DFT results

formula & symmetry & method & remark & magnetic moment [Bohr magnetons per atom] \\
\hline
MgZnMo3O8 & P63mc & r2SCAN & - & 0.00 \\
rhombohedral perovskite potassium niobium oxide & - & r2SCAN & - & 0.00 \\
PdAl$_{4}$F$_{15}$ & C2 & r2SCAN & the magnetic order is undecided & 0.05 \\
CdSe3I2 & P-1 & r2SCAN & - & 0.00 \\
Co3Ga & P63/mmc & r2SCAN & - & 1.25 \\
copper(II) niobate (CuNb$_{2}$O$_{6}$) & Immm & r2SCAN+U & - & 0.00 \\
FeBAs & Cmcm & r2SCAN & the magnetic order is undecided & 0.00 \\
Ag2Ga2Te3Se & C2 & r2SCAN+rVV10 & - & 0.00 \\
Zn2(C2H8N2)(HPO3)2 & P21/c & r2SCAN & - & 0.00 \\
Hf2InB3 & P-3m1 & r2SCAN & - & 0.00 \\
Al$_{3}$BN$_{4}$ & Cm & r2SCAN+rVV10 & - & 0.00 \\
Fe5Co9NiSi5 & Imm2 & r2SCAN & - & 1.44 \\